We ran r2SCAN meta-GGA on tetragonal In₂La₂BaO₇ (P4₂/mnm, tetragonal) (temperature: 300 K) and found that its cutoff frequency for 50% of the phonon heat transport in 100 nm grains is 55 1/cm and its cutoff frequency for 90% of the phonon heat transport in 100 nm grains is 259 1/cm.

When celsian (Al₂BaSi₂O₈) (temperature: 300 K) is calculated with r2SCAN meta-GGA, the cutoff frequency for 50% of the phonon heat transport in 100 nm grains is 82 1/cm and the cutoff frequency for 90% of the phonon heat transport in 100 nm grains is 448 1/cm.

When SnTeSe4 (P2/m) (at 300 K) is calculated with r²SCAN+rVV10, the cutoff frequency for 50% of the phonon heat transport in 100 nm grains is 45 1/cm and the cutoff frequency for 90% of the phonon heat transport in 100 nm grains is 120 1/cm.

We ran r2SCAN meta-GGA on orthorhombic Cu₄O₉P₂ (Pnma, orthorhombic) (temperature: 300 K) and found that its cutoff frequency for 50% of the phonon heat transport in 100 nm grains is 45 1/cm and its cutoff frequency for 90% of the phonon heat transport in 100 nm grains is 267 1/cm.

We ran r2SCAN meta-GGA on monoclinic CrAuSe₄ (P2/m, monoclinic) (temperature: 300 K) and found that its cutoff frequency for 50% of the phonon heat transport in 100 nm grains is 64 1/cm and its cutoff frequency for 90% of the phonon heat transport in 100 nm grains is 108 1/cm.

We ran r²SCAN+rVV10 on CsNaTe (P4/nmm) (at 300 K) and found that its cutoff frequency for 50% of the phonon heat transport in 100 nm grains is 36 1/cm and its cutoff frequency for 90% of the phonon heat transport in 100 nm grains is 87 1/cm.

We ran r²SCAN+U on double perovskite WCoBa₂O₆ (temperature: 300 K) and found that its cutoff frequency for 50% of the phonon heat transport in 100 nm grains is 86 1/cm and its cutoff frequency for 90% of the phonon heat transport in 100 nm grains is 369 1/cm.

When chlorspodiosite (Ca₂PO₄Cl) (temperature: 300 K) is calculated with r2SCAN meta-GGA, the cutoff frequency for 50% of the phonon heat transport in 100 nm grains is 89 1/cm and the cutoff frequency for 90% of the phonon heat transport in 100 nm grains is 240 1/cm.

When monoclinic GeP (temperature: 300 K) is calculated with r²SCAN+rVV10, the cutoff frequency for 50% of the phonon heat transport in 100 nm grains is 91 1/cm and the cutoff frequency for 90% of the phonon heat transport in 100 nm grains is 153 1/cm.

When rhombohedral HfMgO₃ (R3̄, rhombohedral) (temperature: 600 K) is calculated with r2SCAN meta-GGA, the cutoff frequency for 50% of the phonon heat transport in 100 nm grains is 77 1/cm and the cutoff frequency for 90% of the phonon heat transport in 100 nm grains is 279 1/cm.

When tetragonal ZrMn₂Ge₄O₁₂ (P4/nbm, tetragonal) (temperature: 600 K) is calculated with r²SCAN+U, the cutoff frequency for 50% of the phonon heat transport in 100 nm grains is 67 1/cm and the cutoff frequency for 90% of the phonon heat transport in 100 nm grains is 309 1/cm.

We ran r2SCAN meta-GGA on tetragonal HfCu₄Se₄ (I4̄2m, tetragonal) (temperature: 300 K) and found that its cutoff frequency for 50% of the phonon heat transport in 100 nm grains is 38 1/cm and its cutoff frequency for 90% of the phonon heat transport in 100 nm grains is 75 1/cm.